First-principles data

Task: estimate the RPBE//rev-vdW-DF2 result for dissociation of adsorbed cyclo[CH2CH2CH2CHCH] into cyclo[CH2CH2CHCHCH]* and H* on W(110) (remark: not checked against measurements).
Answer: reaction energy with each species adsorbed separately -0.11 eV

Q: What does rev-vdW-DF2 give for the reaction RuCp(CO)2* → RuCp(CO)* + CO* on Ru(10-11) (remark: this method puts whole depositions too far uphill)?
A: The reaction energy with each species adsorbed separately is -0.38 eV.

Q: What does r2SCAN+rVV10//rev-vdW-DF2 give for *CH3C(CH2)N → *CH3C(CH)N + *H over Co(0001) (remark: not checked against measurements)?
A: The reaction energy with each species adsorbed separately is 0.15 eV.

Q: What does rev-vdW-DF2 give for the elementary step SiCl3I* + * → SiCl2I* + Cl* on CoSi2(111) with Si termination (remark: not checked against measurements)?
A: The reaction energy with each species adsorbed separately is -0.92 eV.

Q: What does RPBE//rev-vdW-DF2 give for the reaction CH2NCH* → CH2N* + CH* on Si-terminated tetragonal MoSi2(112) (remark: not checked against measurements; the surface itself rearranges)?
A: The reaction energy with each species adsorbed separately is -0.46 eV.

Q: What does HSE06-D3(BJ)//r2SCAN+rVV10 give for the reaction MoF6 → MoF5* + F* at a full inhibitor layer of ethanol (bound by EtOH + OH* → C2H5O* + H2O; 3.4 per nm²), less one molecule per cell, on a-SiO2 slab with 4.1 surface OH per nm² (surface cell area 1.45 nm²) (remark: not checked against measurements; a product has no bond to the surface, and might desorb; one patch of a glass that a learned potential made; the slab has a lower form)?
A: The ΔE, separated reactants → adsorbed products is -0.88 eV.

Q: What does RPBE//r2SCAN+rVV10 give for the etch step (*O)(*Si)(*SiCl)SiCl + Cl2(g) → (*O)(*Si)SiCl2 + *SiCl2 (Cl2 breaking the Si-Si dimer bond; O inserted in one of its back bonds) on (100) silicon with a 2×1 dimer reconstruction and every dimer atom singly Cl-terminated (cell area 1.18 nm²) (remark: not checked against measurements; the molecule's second half may instead land elsewhere or escape)?
A: The energy change on forming the product from the separated reactants is -0.78 eV.

Task: estimate the optB88-vdW//rev-vdW-DF2 result for *Ta(NH3)Cl4 → *Ta(HCl)(NH2)Cl3 on ε-TaN(10-11) (N-terminated) (remark: this method puts whole depositions too far uphill).
Answer: reaction energy with each species adsorbed separately 0.96 eV

Task: estimate the RPBE//rev-vdW-DF2 result for the reaction Ru(C6H6)* → Ru(cyclo[CCHCHCHCHCH])* + H* on Ru/Si-terminated CsCl-type RuSi(110) (remark: this method puts whole depositions too far uphill).
Answer: reaction energy with each species adsorbed separately 1.68 eV

Q: What does RPBE//rev-vdW-DF2 give for the reaction MoCl5* + Si* → MoCl4* + SiCl* on Si-terminated Mo3Si(110) (remark: this method puts whole depositions too far uphill)?
A: The reaction energy with each species adsorbed separately is -0.43 eV.

Task: estimate the ωB97M-V//r2SCAN+rVV10 with a CCSD(T) cluster correction result for the reaction N-H* + N-SiH2Cl* → (N)2SiH2* + HCl (later ligand exchange; following N-H* + SiH2Cl2 → N-SiH2Cl* + HCl; the grafted Si is bonded to one NH of the surface) on β-Si3N4(0001) with 6.0 NH2 and 6.0 NH per nm² (1.50 nm² cell) (remark: not checked against measurements; may be largely strain; other bonds change too).
Answer: ΔE_rxn (separated products) 1.85 eV

Task: estimate the optB88-vdW//r2SCAN+rVV10 result for the reaction O-H* + SiMe2(tBu)(NMe2) → O-SiMe2(tBu)* + HNMe2 (SiMe2(tBu)(NMe2) = (tert-butyl)(dimethylamino)dimethylsilane) on a-HfO2 slab with 6.7 surface OH per nm² (surface cell area 1.19 nm²) (remark: not checked against measurements; one patch of a glass that a learned potential made).
Answer: ΔE, separated reactants → adsorbed products -1.50 eV, reaction energy from the separated reactants to the separated products -1.03 eV and E_des of the gaseous product 0.47 eV

Task: estimate the optB88-vdW//rev-vdW-DF2 result for the reaction CH2C(O)CHCO* → CH2C(CH)O* + CO* on Rh(111) (remark: not checked against measurements).
Answer: reaction energy with each species adsorbed separately -0.23 eV

Q: What does rev-vdW-DF2 give for the CH2* + O* → CH* + OH* step on the (111) surface of Pt (remark: not checked against measurements)?
A: The reaction energy with each species adsorbed separately is -0.59 eV.

Q: What does RPBE//rev-vdW-DF2 give for *CH3CHC(O)CCHCHC → *CH3CC(O)CCHCHC + *H over Ir(111) (remark: not checked against measurements)?
A: The reaction energy with each species adsorbed separately is -0.05 eV.

Task: estimate the optB88-vdW//rev-vdW-DF2 result for the reaction CCHCHCHC* → CHCHCHC* + C* on Ni/Si-terminated NiSi(010) (axes b < a < c) (remark: not checked against measurements; the surface itself rearranges).
Answer: reaction energy with each species adsorbed separately -0.27 eV